{"compound": "an uncharged 180° domain wall in an NbOI2-type monolayer of NbOF2", "system": "started between two pairs of chains, two walls per 2 cells", "method": "r²SCAN+rVV10", "remark": "not checked against measurements; the wall may be at a saddle, and functionals differ widely", "domain wall formation energy (< 0 when stripe domains are lower in energy) [meV/Å]": -1.75, "maximum polar displacement between domain walls normalized to the single-domain value": 1.13}
{"compound": "neutral 180-degree domain wall in single-layer SiSe with the SnS structure", "system": "started on a row with an upper metal, two walls per 10 cells", "method": "PBEsol", "remark": "not checked against measurements; the gap closes, so it's sensitive to the k-mesh; the wall may be at a saddle, and functionals differ widely", "domain wall formation energy (< 0 when stripe domains are lower in energy) [meV/Å]": 59.63}